Calculated properties

- C1 Hg1 Se1 Si1 (#160), 2D form, 1 layer: PBE+D3(BJ) calculated band-gap energy 0.00 eV